DFT results

CuAlPBr [R3m, #160], nanosheet, 1-layer slab
functional: rev-vdW-DF2
remark: doubtful
E_vac − E_F: 4.58 eV

AlGaMgS4 [R3m], sheet, 2 layers
functional: PBE+D3(BJ)
remark: doubtful
E_vac − E_F: 7.18 eV

AuCu3-type LuPd3, (111) facet, 9.3 Å thick film
functional: rev-vdW-DF2
E_vac − E_F: 4.35 eV

ordered Hf0.8Zr0.2N [Immm, #71], (010) facet, 6.8 Å thick film
functional: GGA-PBEsol
E_vac − E_F: 2.37 eV

RuCoGeSi [P21, #4], (001) facet, 9.4 Å thick film
functional: GGA-PBEsol
E_vac − E_F: 4.70 eV

CoNiSi4 [C2/m, #12], (001) facet, 12.8 Å thick film
functional: WC
E_vac − E_F: 4.89 eV

BaAu2 [P6/mmm, #191], (11-20) facet, 7.2 Å thick film
functional: GGA-PBEsol
E_vac − E_F: 3.29 eV

NiAs-type nickel bismuthide, (10-10) facet, 7.1 Å thick film
functional: GGA-PBEsol
E_vac − E_F: 4.32 eV

PtCuGaAs [P3m1, #156], (11-20) facet, 7.6 Å thick film
functional: GGA-PBEsol
E_vac − E_F: 4.81 eV

FeTeS [Pmn21, #31], (100) facet, 7.2 Å thick film
functional: GGA-PBEsol
remark: doubtful
E_vac − E_F: 4.82 eV

TaSnS3Se [Pm], sheet, 1 layer
functional: PBE+D3(BJ)
E_vac − E_F: 5.36 eV

fcc elemental magnesium, (311) facet, 5.4 Å thick film
functional: PBEsol+D3(BJ)
E_vac − E_F: 3.73 eV
observed: Mg (phase not stated): work function 3.66 eV (polycrystal, not well substantiated, photoelectric)